First-principles data

At the r2SCAN+rVV10 level, lanthanum ditelluride (LaTe<sub>2</sub>) (Pma2, No. 28) shows a width of the hyperbolic range of photon energy of 0.00 eV, a chroma C* of 5, a lightness L* of 63.2, a redness a* of 4, a yellowness b* of -3 and a share of sunlight that a flat surface absorbs of 56 %. At the r2SCAN meta-GGA level, ZrNiB4 (Cmmm) shows a root-mean-square Fermi velocity of 3.71 10⁵ m/s. According to r2SCAN+U, CaLaCrTiO<sub>6</sub> (Pc, No. 7) has a largest atomic moment of 2.37 μB, a magnetisation of 0.00 T and a lead of parallel spins over the best other order of -11 meV per magnetic atom. At the HSEsol level, SrPbTi<sub>2</sub>O<sub>6</sub> (Amm2, No. 38) shows a theoretical least direct gap of 2.81 eV, a density of 6.79 g/cm³ and an energy above competing phases of 5 meV/atom.